Computed values

Compound & Symmetry & Functional & S (undoped, τ ∝ 1/DOS, 300 K) [uV/K] & S (undoped, τ ∝ 1/DOS, 600 K) [uV/K] & S (undoped, τ ∝ 1/DOS, 900 K) [uV/K] \\
\hline
HfTiSe4 (hafnium titanium selenide) & P2/m & HSE06 with spin–orbit coupling & 452 & 244 & 175 \\